First-principles data

Compound & Space group & System & expt. & Functional & Remark & Result \\
\hline
C15 Cr2Zr & Fd-3m & - & - & PET-OMat-S (machine-learned potential) & - & lowest optical phonon at the zone centre (negative if imaginary) 181.5 cm⁻¹ \\
Na$_4$BaP$_2$ & R-3m & - & - & DFT-r2SCAN & - & volume 25.3 Å³ per atom \\
ZrAuAgZn & Imm2 & - & - & optPBE-vdW & - & volume 18.2 Å³ per atom \\
InGaAsBi & P3m1 & - & - & DFT-r2SCAN & - & lowest optical phonon at the zone centre (negative if imaginary) 33.83 cm⁻¹ \\
PbF$_3$ & Fm-3m & - & - & SCAN+rVV10 & - & calculated smallest direct gap 2.872 eV \\
ScTiB$_4$ & Immm & - & - & DFT-PBEsol & - & bulk modulus 230 GPa \\
TaGaSeCl4 & C2 & -3% uniaxial strain along [100] & - & r2SCAN+rVV10 & - & volume 26.0 Å³ per atom \\
Co4ZrTaSi4 & Cmmm & - & - & DFT (LDA) & doubtful: it includes the strain energy of another functional's geometry & energy of mixing from Co2ZrSi2 and Co2TaSi2 in the I4/mmm structure 0.247 meV/atom \\
Cu2ZnSiS2Se2 & Fmm2 & -2% biaxial strain in the (001) plane & - & DFT-HSE06 & - & volume 19.5 Å³ per atom \\
Hf$_5$Au & P4/mmm & - & - & DFT-PBEsol & - & bulk modulus 120 GPa \\
LuTe & P4/nmm & - & - & DFT-r2SCAN & - & resistivity from phonons at 300 K (along c) 337.4 μΩ cm \\
SnPt3Ge2 & P6/mmm & - & - & DFT-HSE06 & - & volume 18.8 Å³ per atom \\
Cd$_2$MgSTe$_2$ & Cm & - & - & DFT-r2SCAN & - & density 4.791 g/cm³; mean distance to the nearest neighbour 2.605 Å; lattice constant a 14.72 Å; lattice constant b 4.458 Å; lattice constant c 6.246 Å; β of the conventional cell 114.9 ° \\
Mg$_2$Cd$_4$S$_3$Se$_3$ & P3m1 & pressurized to 4.5 GPa & - & B3PW91 & - & calculated band gap 2.55 eV \\
In$_3$AlP$_4$ & R3m & lattice fixed to that of In$_3$AlAs$_4$ & - & DFT-HSE06 & without LO-TO splitting & highest zone-center phonon 395 cm⁻¹ \\
AlGaNAs & Pmc2$_1$ & - & - & DFT-PBEsol & - & bulk modulus 114 GPa \\
LaInAl$_3$ & I4mm & - & - & DFT-HSE06 & - & formation energy -0.37 eV per atom \\
YScTi & I4mm & - & - & optB88-vdW & - & formation energy 0.16 eV per atom \\
MnCu4In & F-43m & +3% uniaxial strain along [110], other dimensions held & - & DFT-r2SCAN & - & lowest optical phonon at the zone centre (negative if imaginary) 82.90 cm⁻¹ \\
RhAsTe & P2$_1$3 & lattice fixed to that of RhAsSe & - & DFT-r2SCAN & - & calculated smallest direct gap 1.137 eV \\
stannite-type Ag2ZnGeS4 & - & - & Ag2ZnGeS4 (phase not stated): formation enthalpy = -448.9 kJ/mol, or -0.5816 eV/atom (298.15 K, from equilibrium with GeS, Ge and ZnS, extrapolated from about 500 K, EMF of galvanic cells) & r2SCAN+D3(BJ)-ATM & - & formation energy -0.51 eV per atom \\
CaMgVI$_6$ & P312 & - & - & HSE06+D3 & - & highest zone-centre vibration of the computed cell 228.3 cm⁻¹; largest spin moment on one atom 2.676 μB; energy of mixing from Mg2VI6 and Ca2VI6 in the P-31m structure 5.213 meV/atom \\
TiW2O8 & C2/m & on the lattice of ZrW2O8 & - & DFT-HSE06 & - & calculated band gap 3.62 eV \\
Na$_3$Ta$_2$NbO$_9$ & Cmmm & - & - & SevenNet-l3i5 (machine-learned potential) & - & volume 12.7 Å³ per atom \\